DFT-HSE06 run on AlLa3O (100) (space group Cmcm), 7.6 Å film finished: DOS within ~0.2 eV of EF = 0.853 states/eV per atom
DFT-r2SCAN run on Sr2CaSbBr3 (space group P4/mmm) finished: unit-cell edge length a = 6.393 Å, c-axis lattice parameter = 6.216 Å
DFT-PBEsol run on WN (space group P63mc), Bi(W) (site 2 of 2), 1 in 16 (remark: doubtful: two programs disagree under PBEsol) finished: substitution energy = 5.92 eV
DFT (LDA) run on Ga2PdSr (11-20) (space group R-3m), 4.3 Å film finished: work function φ = 3.39 eV